At the r2SCAN level, orthorhombic Li2AmO3 in Cmmm shows a formation energy of -2.52 eV/atom.

At the r2SCAN level, orthorhombic ZrVNi in Imma shows a formation energy of -0.20 eV/atom.

According to r2SCAN, hexagonal CsYO2 in P63/mmc has a formation energy of -2.89 eV/atom.

According to r2SCAN, tetragonal Ba2Pd3CuSb4 in P-4m2 has a formation energy of -0.79 eV/atom.

At the r²SCAN+rVV10 level, trigonal Cs3Cu2CdCl9 in P-3m1 shows a formation energy of -1.58 eV/atom.

According to r2SCAN, tetragonal Ba2Au4ZnIn3 in P-4m2 has a formation energy of -0.60 eV/atom.

At the r²SCAN+rVV10 level, orthorhombic Ba2RhAs in Amm2 shows a formation energy of -0.83 eV/atom.

According to r2SCAN, Pt4SeS3 in P-4m2 has a formation energy of -0.49 eV/atom.

According to r2SCAN, orthorhombic Zr3PtC in Imma has a formation energy of -0.93 eV/atom.

According to r2SCAN, VAu5 in Cmmm has a formation energy of -0.05 eV/atom.

At the r2SCAN level, monoclinic MgAu5 in C2/m shows a formation energy of -0.26 eV/atom.

At the r²SCAN+U+rVV10 level, MoCl2 in Cmce shows a formation energy of -0.84 eV/atom. In the lab, MoCl2 (Cmce) shows a formation enthalpy of -285.8 kJ/mol (298.15 K).